Calculated properties

| Compound | Case | Functional | Remark | Core-level Zn 2p binding-energy shift (relative to its element's mean in the defect-free film) [eV] |
|---|---|---|---|---|
| a-InGaZnO4 | Zn atom (neighbours O at 1.92, 1.96 and 2.01 Å; H at 1.74 Å; nearest metal In at 3.09 Å; 1.74 Å from the defect) at an O vacancy holding one H (charge +1; as H on metal; the missing O was bonded to 3 In and 1 Zn; nearest metals Zn at 1.9 Å, In at 2.0 Å, In at 2.4 Å, In at 2.4 Å and Ga at 3.5 Å) | LAK ΔSCF on r2SCAN geometries | not checked against measurements; a learned potential made the glass; without the cell's charged background, about 0.2 eV higher per unit of positive charge | 1.12 |